Computed values

DFT-PBEsol gives cubic perovskite BaZrS₃ (remark: doubtful) a mean electronic relative permittivity of 11.12 and a long-wavelength refractive index (mean over directions) of 3.334. r²SCAN+D3(BJ) gives ordered Ba₀.₂Sr₀.₆Ca₀.₂O (space group Cm, #8) a mean electronic relative permittivity of 3.626 and a long-wavelength refractive index (mean over directions) of 1.904. AK13 predicts that YSbS₃ (space group P2₁/m, #11) has a mean electronic relative permittivity of 7.849 and a long-wavelength refractive index (mean over directions) of 2.802. DFT-PBEsol predicts that B5As2Sb3 (space group Imm2) (remark: doubtful) has a mean electronic relative permittivity of 11.01 and a long-wavelength refractive index (mean over directions) of 3.317. DFT (r2SCAN) gives the potassium sulfide KS (space group P6₃/mmc, #194) a mean electronic relative permittivity of 3.118 and a long-wavelength refractive index (mean over directions) of 1.766. DFT-PBEsol gives the copper gold arsenide Cu₃Au₃As₂ (space group Fmmm, #69) (remark: doubtful) a mean electronic relative permittivity of 11.98 and a long-wavelength refractive index (mean over directions) of 3.461. AM05 gives K2AgSbO4 (space group I-4) (remark: doubtful) a mean electronic relative permittivity of 3.650 and a long-wavelength refractive index (mean over directions) of 1.910. DFT-PBEsol gives the bismuth oxide Bi₄O₇ (space group P1̄, #2) (remark: doubtful) a mean electronic relative permittivity of 7.167 and a long-wavelength refractive index (mean over directions) of 2.677.